First-principles data

[PET-OMat-S (machine-learned potential)] triclinic In5SnSbAs2Te [P1]: bulk modulus B = 37 GPa
[PBEsol] orthorhombic TiWMoAl9 [Fmm2], point defect Si_Al (next to 8 Al, 1 Mo, 1 Ti and 2 W), substitution level 1/27: substitution energy E_sub = 0.36 eV
[HSE06] tetragonal Ta4Al5 [I4/mmm]: calculated band-gap energy = 0.00 eV
[r2SCAN] Ba2SrFe2SnO9 [P-3m1] (remark: doubtful: the cell and its end members may not have kept one structure): E_mix (ref. Sr3Fe2SnO9 and Ba3Fe2SnO9, both P-3m1) = 2.025 meV/atom
[r2SCAN] orthorhombic Co2MgSi [Immm]: elastic Debye temperature θ_D = 635.2 K
[r2SCAN+rVV10] HfO2 [Pca21], In substituting for Hf, 1 in 8: total spin moment per cell = 1 μ_B, largest atomic spin magnetic moment = 0.144 μ_B
[LDA] orthorhombic YIr2B2 [Fddd], (010) face, film thickness 4.6 Å: near-Fermi-level density of states (DOS, window half-width ≈ 0.2 eV) = 0.651 states/eV per atom
[r2SCAN+D3(BJ)] orthorhombic Ti2Mo3Si3 [Ibam], (010) face, film thickness 9.7 Å: work function = 4.58 eV
[r2SCAN] tetragonal LiZn2GaS4 [I-42m], point defect Al_Zn, substitution level 1/8: unit cell dimension a = 5.472 Å, c-axis length = 10.66 Å, average distance from the impurity site to the 4 nearest atoms = 2.286 Å, volumetric strain based on volume per atom = 1.360 %
[r2SCAN] SrPb4Se4S [Immm]: m_h* (harmonic average over directions) = 0.201 m_e, E_mix (ref. SrPb4Se5 and SrPb4S5, both Immm) = 2.069 meV/atom
[HSE06] monoclinic AuSn3Sb [P2_1/c], (100) face, film thickness 9.6 Å (remark: doubtful: it includes the strain energy of another functional's geometry): surface formation energy = 0.30 J m⁻²
[MS0] hexagonal calcium iridate [P6_322], point defect Cr_Ir, substitution level 1/6 (remark: doubtful: it includes the strain energy of another functional's geometry): substitution energy E_sub = -4.65 eV